compound & symmetry & case & functional & remark & result \\
\hline
Ag$_2$MoBr$_6$ & - & neutral point defect Mo$_{Ag}$ in a sheet, relative to the pure elements, supercell of 36 atoms & PET-OMat-S (machine-learned potential) & - & defect formation energy -0.3 eV \\
TiPt$_3$S$_3$Se$_5$ & #8 & - & r²SCAN+D3(BJ) & - & average volume per atom 21 A^3/atom \\
Sr3Mg2Au3Sn & Amm2 & (010) surface, 6.7 Å film & DFT (PBEsol) & - & surface energy σ 0.8 J/m^2 \\
TiPd & #123 & (110) slab, t$_{film}$ = 21.7 Å & DFT (PBEsol) & - & vacuum work function 4.2 eV \\
ordered Cd$_{0.2}$Hg$_{0.6}$Zn$_{0.2}$S & #8 & neutral point defect H$_{i}$, relative to the pure elements, supercell of 30 atoms & r²SCAN+D3(BJ)-ATM & doubtful & defect formation energy 1.2 eV \\
Ba3TiAl2O9 & P-3m1 & - & WC & doubtful: it includes the strain energy of another functional's geometry & formation energy -2.9 eV atom⁻¹ \\
W9Tl2Si16 & P1 & far pair & DFT-LDA & - & calculated ε(lowest unoccupied) − ε(highest occupied) 0.000 eV \\
Na$_3$Ba$_3$PBi$_2$ & #189 & - & HSE06 hybrid DFT & - & calculated min. direct gap 0.898 eV \\
AgBi2O3F & P21/m & (010) surface, 7.1 Å film & DFT (PBEsol) & - & valence band maximum below the vacuum level 4.9 eV \\
Y$_3$Mn$_3$S$_8$ & #166 & neutral point defect V$_{Y}$, relative to the pure elements, supercell of 28 atoms & DFT (PBEsol) & not the ground state & defect formation energy 7.3 eV \\
Sc$_2$Ta$_5$VRu$_8$ & #139 & - & r2SCAN meta-GGA & - & calculated energy band gap 0.0 eV \\
ordered W$_{0.2}$Mo$_{0.8}$SSe & #8 & two-dimensional structure, 2 layers thick & optB88-vdW & doubtful & valence band maximum below the vacuum level 5.5 eV \\
LiTlZnSe$_2$ & #12 & (010) slab, t$_{film}$ = 8.3 Å & MACE-MPA-0 (machine-learned potential) & - & surface energy σ 0.3 J/m^2 \\
CaMgGa$_2$Al & #119 & (100) slab, t$_{film}$ = 10.6 Å & DFT-LDA & - & near-Fermi-level density of states (DOS, window half-width ≈ 0.2 eV) 0.420 states/eV per atom \\
Ni$_8$InSn$_2$ & #71 & - & DFT (PBEsol) & without LO-TO splitting & top zone-centre optical mode 266 1/cm \\
YFBr2 & Immm & sheet, 3 layers & r2SCAN meta-GGA & - & electron affinity (EA) 3.6 eV \\